| Compound | Symmetry | Case | Functional | Result |
|---|---|---|---|---|
| YCuZn | Cmcm | - | r2SCAN+SOC | N(E) within ~0.2 eV of E_F 0.569 states/eV per atom |
| NbWTa2Si4 | Pmm2 | - | LDA | N(E) within ~0.2 eV of E_F 0.483 states/eV per atom |
| SrZnPt2Sn | I-4m2 | - | HSE06 | N(E) within ~0.2 eV of E_F 0.375 states/eV per atom |
| CdMnP | P4/nmm | - | PBEsol | N(E) within ~0.2 eV of E_F 0.607 states/eV per atom; spin polarisation of the electronic states near the Fermi level -20.73 %; Hill shear modulus 58.72 GPa; modulus of elasticity (Hill average) 153.2 GPa; second-order elastic constant C11 222.4 GPa; second-order elastic constant C12 97.22 GPa |
| In2Ga2NSb3 | P3m1 | on the lattice of In2Al2NSb3 | LAK | N(E) within ~0.2 eV of E_F 0.133 states/eV per atom |
| Au4Ag2ZnCd | I4/mmm | +1% strain applied along the [110] axis | r²SCAN | N(E) within ~0.2 eV of E_F 0.274 states/eV per atom; strain energy per atom 0.089 meV atom⁻¹; stress along the uniaxial loading direction (positive for tension) 0.148 GPa |
| L12 Ni3Sn | Pm-3m | (001) in-plane biaxial strain of +3% | OFR2 | N(E) within ~0.2 eV of E_F 0.643 states/eV per atom; mean Fermi velocity ⟨v_F⟩ 1.601 10⁵ m/s; strain energy per atom 16.24 meV atom⁻¹; avg. in-plane stress (+ = tension) 6.663 GPa |
| TiAgAl2 | Fm-3m | - | r²SCAN | N(E) within ~0.2 eV of E_F 0.794 states/eV per atom; mean Fermi velocity ⟨v_F⟩ 3.020 10⁵ m/s |
| Ca2La4Pb2ON | I4/mmm | - | TPSS | N(E) within ~0.2 eV of E_F 0.672 states/eV per atom |
| TaNbCN | R3m | - | PBEsol+SOC | N(E) within ~0.2 eV of E_F 0.287 states/eV per atom; mean Fermi velocity ⟨v_F⟩ 7.652 10⁵ m/s |
| Hf2TaC2 | R-3m | on the lattice of Hf2ZrC2 | optB88-vdW | N(E) within ~0.2 eV of E_F 0.704 states/eV per atom |
| V3Pd4 | P6/mmm | - | r2SCAN+SOC | N(E) within ~0.2 eV of E_F 0.841 states/eV per atom |
| BaAg3Ga | I4mm | - | r²SCAN | N(E) within ~0.2 eV of E_F 0.470 states/eV per atom |
| SrAgZnGa | R3m | - | WC | N(E) within ~0.2 eV of E_F 0.521 states/eV per atom; mean Fermi velocity ⟨v_F⟩ 5.457 10⁵ m/s |
| MgAg3B | P63/mmc | lattice fixed to that of MgRh3B | HSE06 | N(E) within ~0.2 eV of E_F 0.155 states/eV per atom |
| InAuSn | F-43m | - | r²SCAN | N(E) within ~0.2 eV of E_F 0.318 states/eV per atom; mean Fermi velocity ⟨v_F⟩ 11.23 10⁵ m/s; isotropically averaged Drude plasma energy 6.691 eV; product of resistivity and electron mean free path, averaged over directions 13.14 10⁻¹⁶ Ω m² |